DFT results

[hybrid DFT (HSE06)] 4H-SiC, Au interstitial defect (Au_i), 4H polytype, charge 0, spin 1/2, about C1 symmetry, nucleus: Si with 4 C at 1.85 to 1.91 Å and 1 Si at 2.45 Å, 2.45 Å from the atom with the most spin (remark: this charge is never the stable one; the isotropic part lacks core polarization): Fermi-contact hyperfine coupling a for silicon-29 = -23.3 MHz, axial spin-dipolar term b of the ²⁹Si A-tensor (A∥ = a_iso + 2b) = -0.24 MHz
[hybrid DFT (HSE06)] diamond cubic Si [Fd-3m], defect pair of a Ge substitutional and a S substitutional (GeSi–SSi), charge +1, spin 1/2, about C3v symmetry, nucleus: Si with 4 Si at 2.35 to 2.36 Å, 3.65 Å from the atom with the most spin, mean of 3 alike (remark: the isotropic part lacks core polarization): Fermi-contact hyperfine coupling a for silicon-29 = -25.9 MHz, axial spin-dipolar term b of the ²⁹Si A-tensor (A∥ = a_iso + 2b) = -1.76 MHz